Simulation summary

* wurtzite-structure AlN containing 8.33 at.% gallium and 8.33 at.% gadolinium relative to total cations, zero external stress, random alloy modelled by one Al40Ga4Gd4N48 SQS: r²SCAN open-circuit longitudinal sound velocity along the c axis 9.31 km s⁻¹
* H elimination from adsorbed cyclo[CCHCHCHCH] to adsorbed cyclo[CCCHCHCH] plus adsorbed H on the Si-terminated TaSi2(10-12) surface: RPBE//rev-vdW-DF2 (remark: not checked against measurements; the surface itself rearranges) energy of reaction with all species adsorbed separately 0.03 eV
* CoSi2 (Fm-3m), C1 (fluorite) structure, balanced biaxial tensile strain in (110), out-of-plane lattice spacing relaxed: r²SCAN M_biaxial (small-strain limit) 338 GPa
* 3C-SiC (F-43m), Zn on Si's site, charge -2, no free-carrier scattering, 1e20 defects/cm³: PBEsol (partly with r2SCAN force constants) + T-matrix and Boltzmann transport (remark: the same calculation in r2SCAN missed its lab check on dopants that give free carriers; may not be converged in the phonon mesh) lattice thermal conductivity at room temperature with defect scattering from the mass difference only 270 W/(m·K)
* first TS of Ge-O cleavage (GeO2 cluster model Ge(OH)F2-OGe(OH)3, etchant HF with H3O⁺, aqueous), 3 further explicit waters, etchant at 1 mol/L, its parts already together, associative path; at this point: Ge-F forms and H transfer: B3LYP-D4/C-PCM Ge–O(leaving group) distance 1.737 angstrom, unsigned wavenumber of the imaginary mode 58 cm^-1, bond-forming Ge–F distance 2.672 angstrom, angle between the incoming and leaving groups at the reaction center 80 deg
* pre-reactive complex in the gas-phase insertion reaction of ZnCl2 with SiCl2 to give Zn(SiCl3)Cl, multiplicity = 1: ωB97M-V//ωB97X-D3(BJ) (remark: not checked against measurements) ΔH_298 with respect to the isolated reactants -77.1 kJ/mol
* gas-phase reaction Mo(CO)(N2)⁻ → Mo(CO)⁻ + N2: ωB97M-V//ωB97X-D3(BJ) (remark: not checked against measurements; a ground state's spin is unsure; spin-contaminated) dissociation energy (T = 0 K) 0.57 eV
* F on O's site in amorphous In-Ga-Zn oxide (In:Ga:Zn = 2:2:1), at an O site originally bonded to In at 2.05 Å, In at 2.07 Å, In at 2.14 Å: HSE06 (relaxed in HSE06) (remark: a learned potential made the glass; not checked against measurements; one site in one model; includes a lasting rearrangement of the glass) charge-state transition level (+1/−1) under the CBM -0.81 eV
* hexagonal SiC (4H, P6₃mc) with 3.0×10²¹ Te atoms/cm³ occupying 6.25% of the C positions, ordered array of neutral impurities on hexagonal (h) sites, 4 nearest-neighbor Si, pure host's r2SCAN lattice, local symmetry 3m, spin-orbit coupling neglected: LAK on r2SCAN geometries (remark: not checked against measurements; another form is close in energy, and other methods may prefer it; the valence band edge is ill-defined) theoretical mean energy of the Te p level in the gap (above the valence band edge) 0.67 eV, theoretical bottom of the Te p level in the gap (above the valence band edge) 0.33 eV, theoretical top of the Te p level in the gap (above the valence band edge) 1.16 eV, filling fraction of the gap level with Te p character 100 %, share on Te of the Te p level in the gap 39 %
* an O vacancy in amorphous In-Zn oxide (In:Zn = 1:1), 162-atom sample no. 5: r2SCAN + transition-state theory (remark: a learned potential made the glass; not checked against measurements; corrected for the glass's own relaxation) log D (base 10, D in cm²/s) for the +2 charge state at 100 °C -17.7, log D (base 10, D in cm²/s) for the +2 charge state at 200 °C -14.6, log D (base 10, D in cm²/s) for the +2 charge state at 300 °C -12.5, log D (base 10, D in cm²/s) for the +2 charge state at 400 °C -11.1
* gas-phase reaction WBr3 → WBr2 + Br: a collision-limit estimate on PBE0-D3(BJ) with Lindemann falloff (remark: not checked against measurements; a ground state's spin is unsure) log10(k_max / s⁻¹) at 300 °C in 100 Pa N2, with k_max an upper bound on the rate constant -19.4
* CH3CH2CH2CH2 on Ni/Si-terminated NiSi(111): RPBE//rev-vdW-DF2 (remark: the same calculation in rev-vdW-DF2 missed its lab check) ΔE_form (ref. CH4(g) and H2(g)) 2.48 eV
* gas-phase reaction W(NtBu)2Br2 → W(NtBu)2Br + Br: a collision-limit estimate on ωB97M-V//PBE0-D3(BJ) (remark: not checked against measurements) log10 of the upper-bound first-order rate constant (s⁻¹) in the high-pressure limit at 200 °C -22.0, log10 of the upper-bound first-order rate constant (s⁻¹) in the high-pressure limit at 300 °C -15.0, log10 of the upper-bound first-order rate constant (s⁻¹) in the high-pressure limit at 400 °C -10.1
* gas-phase reaction between HfF4 and SiCl2 yielding the insertion product Hf(SiCl2F)F3: PW6B95-D3(BJ)//ωB97X-D3(BJ) (remark: the same calculation in ωB97M-V missed its lab check on transition metals' reaction enthalpies) ΔHr(T = 298 K) -59.8 kJ/mol
* SiH4 adsorbed on α-cristobalite SiO2(101) with 4.9 single silanols per nm², coverage 0.61 per nm², intact: r2SCAN+rVV10 adsorbate net charge from Bader analysis 0.01 e, vacuum energy level shift on adsorption 0.01 eV
* otherwise H-passivated (110) surface of Si, band of the Si-H stretch of SiH bonded to Ge and two Si (one mode per cell) at the reacting site before the step Cl* + H* → HCl(g) (at two bonded surface atoms (Si-Cl and Ge-H)), 1.3 nm² per periodic cell: r2SCAN+rVV10 wave number (harmonic) 2157 cm^-1, band position with Morse anharmonic correction 2077 cm^-1, harmonic wavenumber ν̃ of the deuterated analogue (D instead of H) 1551 cm^-1
* Cu(P(CH3)3)* on Cu(111): RPBE//rev-vdW-DF2 (remark: the same calculation in rev-vdW-DF2 missed its lab check) formation energy taking Cu(s), CH4(g), PH3(g) and H2(g) as the reference states 1.39 eV
* ring opening of cyclic C6* to a C6* chain on the Mo(321) surface, chain-C6: a chain of bare carbon atoms, ring-C6: a ring of bare carbon atoms: rev-vdW-DF2 (remark: not checked against measurements) energy of reaction with all species adsorbed separately -1.59 eV
* tricarbonyl(1,3-cyclohexadiene)ruthenium adsorbed on amorphous Si2N2O with 1.7 NH2, 3.4 OH and 3.4 NH per nm², molecular adsorption, coverage 0.85 nm⁻²: rev-vdW-DF2//r2SCAN+rVV10 (remark: not checked against measurements; one small patch, and a learned potential made the glass; the surface is metastable, as it has a lower form) binding energy to the surface (negative if bound) -0.71 eV
* bare a-InGaZnO4, C atom (bonded to 3 H and C; 2.1 Å above the adsorbate-free surface's top heavy atom) of intact adsorbed InEt3, at a coverage of 0.86/nm²: PBEsol ΔSCF on r2SCAN+rVV10 geometries (remark: not checked against measurements; one small patch, and a learned potential made the glass; at best metastable, as a reacted form is lower) core-level C 1s binding-energy shift (relative to C bonded to 3 H and C in gaseous InEt3) -0.27 eV
* Ga-O bond breaking by F⁻(aq) in Ga2O3 modeled as a Ga(OH)2(H2O)-OGa(OH)2(H2O) cluster, 3 added explicit waters, c(etchant) = 1 mol/L, via initial addition of the new group to the metal: PBE0-D3(BJ)/SMD//B3LYP-D4 (remark: this method missed its lab check; the metal has fewer neighbors than in many solids, so may react far more easily than its film; the metal may hold too few waters; ωB97M-V's barriers on metals are below measured ones; forms with a further bridge, which can be much lower, were left out) ΔG‡ at 25 °C (maximum rise in G from the reactants or any prior minimum) 34.7 kJ/mol, log₁₀(k_TST/s⁻¹) per bond (25 °C, [etchant] = 1 M) 6.7
* amorphous HfO2 on amorphous InGaZnO4, In atom (bonded to 5 O at 2.06 to 2.28 Å; 4.1 Å from the defect's centre; 2.5 Å into the amorphous InGaZnO4 from the interface) at an O vacancy with added H (charge +3; 0.2 Å into the amorphous InGaZnO4 from the interface) in a stack: HSE06 ΔSCF (remark: atoms' shifts narrowly missed their lab check; one small model of the interface; includes a wider rearrangement of the stack; atoms move off their sites; the passivant doesn't stay bonded at the defect) ΔBE(In 3d) vs. the interior mean of defect-free amorphous InGaZnO4 0.52 eV
* reaction Rh(SiH3)(CO)3(g) + e⁻ → Rh(CO)3⁺(g) + SiH3(g) + 2e⁻: PBE0-D3(BJ)//ωB97X-D3(BJ) (remark: not checked against measurements) 0 K thermochemical threshold energy 10.30 eV
* gas-phase reaction AlMeCl2(OH2) → AlMeCl2 + H2O: a collision-limit estimate on CCSD(T)//PBE0-D3(BJ) (remark: not checked against measurements) log10 of the upper-bound first-order rate constant (s⁻¹) in the high-pressure limit at 200 °C 6.5, log10 of the upper-bound first-order rate constant (s⁻¹) in the high-pressure limit at 300 °C 8.3, log10 of the upper-bound first-order rate constant (s⁻¹) in the high-pressure limit at 400 °C 9.6